* w-aluminum nitride, Pt_Al center, charge +2, spin 1/2, about Cs symmetry, nucleus: Al with 4 N at 1.85 to 1.94 Å, 2.97 Å from the atom with the most spin, mean of 2 alike: DD-PBE0 on HSE06 geometries ²⁷Al C_Q 8.32 MHz, local spin population from Voronoi analysis 0.000 electrons
* dissociation of AlH(CH3)2* into AlH(CH3)* and CH3* on the Al-terminated Al3Ta(110) slab precovered by CH3 at 8.6 per nm², 1.4 nm² surface supercell: harmonic transition-state theory on r²SCAN+rVV10//rev-vdW-DF2 (remark: the same calculation in rev-vdW-DF2 missed its lab check on clean surfaces' barriers; an adsorbed state may be short-lived; the layer has a lower arrangement that the search missed; the surface itself rearranges; the layer rearranges into a higher form than its reference, and a lower one may exist; only an estimate, as no saddle converged; may be too fast, as any rise to the separated fragments isn't counted; a reactant or product has no intact minimum) log10 k_f(200 °C) in s⁻¹ 4.6, log10 k_f(300 °C) in s⁻¹ 5.4, log10 k_f(400 °C) in s⁻¹ 6.0
* 4H-SiC (P63mc), interstitial Ni, 4H polytype, charge +1, 1 unpaired electron, no free-carrier scattering, 1e20 defects/cm³: HSE06 (partly with r²SCAN force constants) + T-matrix and Boltzmann transport (remark: the same calculation in r2SCAN missed its lab check on dopants that give free carriers; the defect's scattering is probably a little low; leaves out scattering by the defect's spin or reorientation; rough, as its electronic state depends on the k-points) mode-averaged phonon-defect scattering rate at 2 THz with only the interatomic force constants (IFCs) perturbed 0.13 ns⁻¹, mode-averaged phonon-defect scattering rate at 3 THz with only the interatomic force constants (IFCs) perturbed 0.73 ns⁻¹, mode-averaged phonon-defect scattering rate at 4 THz with only the interatomic force constants (IFCs) perturbed 2.9 ns⁻¹, mode-averaged phonon-defect scattering rate at 6 THz with only the interatomic force constants (IFCs) perturbed 56 ns⁻¹, mode-averaged phonon-defect scattering rate at 8 THz with only the interatomic force constants (IFCs) perturbed 88 ns⁻¹, mode-averaged phonon-defect scattering rate at 12 THz with only the interatomic force constants (IFCs) perturbed 98 ns⁻¹
* Ru(0001) surface with a (2×2) overlayer of O in hcp hollows at 0.25 ML coverage, band of the antisymmetric C-H stretch of CH3 bonded to O (2 modes per cell) at the reacting site after the step MeOH → OMe* + H* (MeOH dissociates at a bond to H), 1.0 nm² supercell: r²SCAN+rVV10 (remark: such values missed their lab check in r2SCAN+rVV10; the product may have lower forms) intensity-weighted band center in the harmonic approximation 3100 cm-1, Morse-corrected vibrational frequency 2970 cm-1, harmonic wavenumber after deuteration (H → D) 2302 cm-1
* (0001) face of beta-Si3N4 carrying 6.0 NH2 sites and 6.0 NH sites per nm², band of the N-H stretch of weakly hydrogen-bonded NH bonded to two Si (mixed with the antisymmetric N-H stretch of weakly hydrogen-bonded NH2 bonded to Hf and Si; one mode per cell) at the reacting site after the step N-H* + Hf(NMe2)4 → N-Hf(NMe2)3* + HNMe2, 1.5 nm² supercell: r²SCAN+rVV10 (remark: such values missed their lab check in r2SCAN+rVV10; the product may have lower forms) harmonic wavenumber 3520 cm-1, harmonic wavenumber after deuteration (H → D) 2573 cm-1
* hexagonal La2O3 (P-3m1), Ge on La's site next to Ge on La's site, charge -1, spin 1/2, about C1 symmetry, nucleus: Ge with 3 O at 1.93 to 1.97 Å, part of the defect, 4.18 Å from the atom with the most spin: hybrid DFT (HSE06) (remark: this charge is never the stable one) ⁷³Ge quadrupolar coupling constant 67.0 MHz, electric field gradient asymmetry parameter 0.58, local spin population from Voronoi analysis 0.000 electrons
* orthorhombic nickel monosilicide (Pnma, No. 62), C_i center, ground-state configuration, C adjacent to 3 Si and 3 Ni: DFT (r2SCAN) C LVM energy (lowest of 3 modes, fixed host) 66 meV, ħω_2 of C in the frozen host (ω_1 ≤ ω_2 ≤ ω_3) 80 meV, ħω_max of the three C modes (fixed host) 94 meV
* amorphous multicomponent oxide with In, Ga and Zn cations in a mole ratio of 1:2:1, Ga atom (bonded to 4 O; 2.70 Å from the defect) at interstitial H (charge -1; as H on metal; nearest metals Ga at 1.6 Å, Ga at 2.7 Å, Zn at 2.7 Å, Zn at 3.0 Å and Zn at 3.3 Å): HSE06 on r²SCAN geometries (remark: such values missed their lab check; a learned potential made the glass; usually not the lowest form at this charge) nuclear quadrupole coupling constant C_Q of ⁷¹Ga 17.7 MHz